formula, method, remark, "reaction energy relative to isolated adsorbed species, without coadsorbate interactions [eV]"
RuO(C6H6)(ads) → RuO(ads) + C6H6(ads) on Ru(0001), r2SCAN+rVV10//rev-vdW-DF2, this method puts whole depositions too far uphill, -0.35